First-principles data

crystal & method & ρ [g/cm^3] & Fermi-level density of states [per eV per atom] \\
\hline
B1 TbSb & r2SCAN & 7.77 & 0.113 \\